Simulation summary

Crystal; System; Functional; Average length of the stretching bonds [Å]
α-cristobalite SiO2(101) with 4.9 single silanols per nm²; band of the Ge-O stretch of OH bonded to Ge (one mode per cell) at the reacting site before the step Ge-O-H* + HfCl4 → Ge-O-HfCl3* + HCl (earlier: GeCl4 binds at O-H and loses Cl as HCl, then H2O replaces the grafted group's Cl with OH, releasing HCl (three times)), 1.6 nm² cell; rev-vdW-DF2; 1.773